Calculated properties

ScGaN2 (R-3m, no. 166), Ga-site Pb (PbGa), site fraction 1/7 by PBE0 (remark: doubtful) => theoretical widest gap in the density of states around E_F 1.671 eV
TaMo (Cmmm, no. 65), (100) surface, slab thickness = 8.1 Å by PET-OMat-S (machine-learned potential) => surface energy per unit area 3.0 J/m2
Ge2SiC (R3m, no. 160), (11-20) surface, slab thickness = 7.1 Å by DFT-LDA => DOS near E_F (about ±0.2 eV) 0.251 states/eV per atom
Na6ZnSn2 (C2/m, no. 12), Sn-site Sb (SbSn), with 25% antimony by DFT-LDA => DOS near E_F (about ±0.4 eV) 0.243 states/eV per atom
PtAuSn8 (C222, no. 21) by DFT (PBEsol) => DOS near E_F (about ±0.2 eV) 0.391 states/eV per atom
SnPtS2Se2 (Pm, no. 6), neutral Pt-on-S antisite defect (PtS) (next to 1 Pt and 2 Sn), 24-atom simulation cell, with respect to the elemental phases by rev-vdW-DF2 (remark: doubtful: the cell, or its vacuum, may be too small for this result) => E_form 0.9 eV
KZnAs (P63/mmc, no. 194), neutral vacancy on the As sublattice (VAs), 24-atom simulation cell, with respect to the elemental phases by DFT (PBEsol) => E_form 3.1 eV
Ca2Au2Pb (P4/mbm, no. 127), (100) surface, slab thickness = 11.9 Å by DFT-LDA => workfunction 3.2 eV
α-tin(II) selenide (Pnma, no. 62), nanosheet, 3L by rVV10 => cleavage energy E_cl 0.5 J/m2
Nb2VB3 (I4/mmm, no. 139) by DFT-LDA => DOS near E_F (about ±0.4 eV) 0.246 states/eV per atom, Voigt–Reuss–Hill shear modulus 158.4 GPa, E_VRH 393.5 GPa, largest normal-mode wavenumber at the simulation cell's Brillouin-zone center 706.4 cm⁻¹
RuIr3Si8 (Cmmm, no. 65) by PW91 (remark: doubtful: it includes the strain energy of another functional's geometry) => formation energy from the elements -0.4 eV per atom
FeSi-type ruthenium monosilicide (P213, no. 198), (001) surface, slab thickness = 7.1 Å by r2SCAN meta-GGA => workfunction 4.7 eV
SnSi3 (R3m, no. 160), (11-20) surface, d_slab = 6.0 Å, hydrogen termination by WC => E_vac − E_CBM 3.3 eV
BaSnTi2O6 (I4mm, no. 107) by SevenNet-l3i5 (machine-learned potential) => volume per atom 15 Å3/atom
SiGe (Pm), neutral Ge vacancy (site 3 of 4), 32-atom cell by DFT (PBEsol) => mean outward displacement of first-shell atoms from the defect site -0.349 Å, maximum host-atom displacement 0.472 Å
Hf3S5Se (R3) by DFT (PBEsol) (remark: doubtful: it includes the strain energy of another functional's geometry) => formation energy from the elements -1.6 eV per atom
Al2CTe (R3m), (11-20) surface, 7.2 Å film by DFT (PBE) => ionisation energy 4.7 eV
RbCa2AsSe (I-4m2), P substituting for Se, 1 in 5 by r2SCAN meta-GGA => a 4.974 Å, lattice parameter c 16.43 Å, mean dopant-site bond length (CN = 2) 2.766 Å, change in cell volume per atom 0.069 %
CdSnTe3 (R3m, no. 160), Sn-site Sb (SbSn), with 14.3% antimony by DFT (PBE) => DOS near E_F (about ±0.4 eV) 0.593 states/eV per atom
InB2PAs2 (P3m1, no. 156), B-site Si (SiB) (next to 4 As), site fraction 1/8 by PET-OMAD-S (machine-learned potential) => substitution energy E_sub 0.2 eV
TiSTe, nanosheet, in-plane strain ε_xx = ε_yy = +3% by AM05 => DOS near E_F (about ±0.4 eV) 0.376 states/eV per atom
rhombohedral Sb2Te3 (R-3m), Mg substituting for Sb, 25% Mg by r2SCAN+D4 => theoretical gap between the highest occupied and lowest unoccupied levels 0.000 eV
GeSi3 (P2/m, no. 10), neutral native Si interstitial (Si(i)), simulation box of 32 atoms by DFT (PBE) => maximum host-atom displacement 1.431 Å
HfPtS4 (P2/m) by PBE+D3(BJ) => hole conductivity effective mass (directional harmonic mean) 0.575 m_0, Voigt–Reuss–Hill shear modulus 25.67 GPa, E_VRH 63.89 GPa, ν_H 0.244